With HSE06 hybrid DFT, we obtain for the (010) surface of Ag2Te3 [Immm] (4.3 Å film) (remark: doubtful) an electron work function of 4.1 eV.

Calculations on CaZrIr<sub>2</sub>Al(100) [I-4m2, no. 119] (4.2 Å film) with vdW-DF3-opt1 yield an electron work function of 3.6 eV.

With r²SCAN+SOC, we obtain for TiIrAu(100) [C2/m, no. 12] (8.7 Å film) an electron work function of 4.8 eV.

Calculations on Cr<sub>2</sub>ZnC(11-20) [R-3m, no. 166] (4.2 Å film) with GGA-PBEsol yield an electron work function of 4.1 eV.